{"formula": "amorphous In-Ga mixed oxide with a molar In-to-Ga ratio of 1:1", "case": "O atom (bonded to 2 In and 1 Ga; 3.27 Å from the defect) at an O vacancy holding one H (charge +1; as H on metal; the missing O was bonded to 2 In and 1 Ga; nearest metals Ga at 1.7 Å, In at 2.1 Å, In at 2.8 Å, Ga at 3.1 Å and Ga at 3.2 Å)", "xc": "HSE06 on r2SCAN geometries", "remark": "such values missed their lab check; a learned potential made the glass", "¹⁷O quadrupolar coupling constant C_Q [MHz]": 5.56}
{"formula": "SiO2 on (001) silicon (model 2)", "case": "O atom (bonded to 2 Si at 1.62 to 1.63 Å with an angle of 139°; 3.3 Å from the defect's centre; 1.6 Å into the amorphous SiO2 from the interface) at a Si dangling bond (backed by three Si, a centre of the Pb family) (charge 0; spin moment 1 μB; 1.3 Å into the Si from the interface) in a stack", "xc": "PBEsol ΔSCF on HSE06 geometries", "remark": "atoms' shifts narrowly missed their lab check; one small model of the interface; the mean of any spin-split line", "O 1s core-level shift relative to the same atom in the defect-free structure [eV]": -0.03}
{"formula": "dissociative ionization of gaseous C2H6 into C2H5 + H⁺ + 2 e⁻ by electron impact", "case": "parent molecule: ethane", "xc": "PBE0-D3(BJ)//ωB97X-D3(BJ)", "thermodynamic energy threshold E_thr at 0 K [eV]": 17.76}
{"formula": "gas-phase reaction Al2I6 → 2 AlI3", "xc": "CCSD(T)//PBE0-D3(BJ)", "remark": "not checked against measurements", "enthalpy of dissociation at 298 K [kJ mol⁻¹]": 102.3}